{"compound": "brookite (titanium(IV) oxide)", "system": "+2.25% shear strain between [100] and [001]", "method": "r2SCAN+D3(BJ)-ATM", "strain energy per atom [meV per atom]": 1.870, "shearing stress [GPa]": 2.497}
{"compound": "tetragonal Tl2HgSiSe4", "space_group": "I-42m", "system": "+3.6% shear strain between [110] and [001]", "method": "AM05", "strain energy per atom [meV per atom]": 0.758, "shearing stress [GPa]": 0.249}
{"compound": "tetragonal Cs2MgI2Cl2", "space_group": "I4/mmm", "system": "-1.5% uniaxial strain along [100]", "method": "SCAN+rVV10", "strain energy per atom [meV per atom]": 0.646, "uniaxial stress (+ tensile, − compressive) [GPa]": -0.356}
{"compound": "orthorhombic tridymite (SiO2)", "space_group": "C2221", "system": "+1% biaxial strain in the (001) plane", "method": "r2SCAN+rVV10", "strain energy per atom [meV per atom]": 0.618, "⟨σ∥⟩ (tension positive) [GPa]": 0.686}
{"compound": "monoclinic Ba3SrC8", "space_group": "C2", "system": "+3.6% shear strain between [100] and [010]", "method": "PET-OMAD-S+D3(BJ) (machine-learned potential)", "strain energy per atom [meV per atom]": 2.819, "shearing stress [GPa]": 1.155}
{"compound": "MgHg3S2Te2", "space_group": "R3m", "system": "-2% biaxial strain in the (0001) plane", "method": "r2SCAN meta-GGA", "strain energy per atom [meV per atom]": 5.864, "⟨σ∥⟩ (tension positive) [GPa]": -1.574}
{"compound": "trigonal KMgPCl6", "space_group": "P312", "system": "+2.4% biaxial strain in the (10-10) plane", "method": "SevenNet-0+D3(BJ) (machine-learned potential)", "strain energy per atom [meV per atom]": -45.41, "⟨σ∥⟩ (tension positive) [GPa]": 0.011}
{"compound": "MgZnO2", "space_group": "P-4m2", "system": "-1.5% biaxial strain in the (001) plane", "method": "DFT-LDA", "strain energy per atom [meV per atom]": 1.531, "⟨σ∥⟩ (tension positive) [GPa]": -1.440}
{"compound": "beta-cristobalite-type germanium(IV) oxide", "space_group": "I-42d", "system": "+2.4% uniaxial strain along [001]", "method": "DFT (PBEsol)", "strain energy per atom [meV per atom]": 0.820, "uniaxial stress (+ tensile, − compressive) [GPa]": 0.732}
{"compound": "trigonal barium calcium tantalate", "space_group": "P-3m1", "system": "+4.5% shear strain between [1-100] and [11-20]", "method": "DFT (PBEsol)", "strain energy per atom [meV per atom]": 7.376, "shearing stress [GPa]": 3.625}
{"compound": "Ba6S5Te", "space_group": "C2/m", "system": "+2.25% shear strain between [001] and [010]", "method": "r2SCAN meta-GGA", "strain energy per atom [meV per atom]": 1.323, "shearing stress [GPa]": 0.540}
{"compound": "rhombohedral sodium lutetium sulfide", "space_group": "R-3m", "system": "+3% biaxial strain in the (0001) plane", "method": "PET-MAD-S 1.6 (machine-learned potential)", "strain energy per atom [meV per atom]": 15.31, "⟨σ∥⟩ (tension positive) [GPa]": 3.679}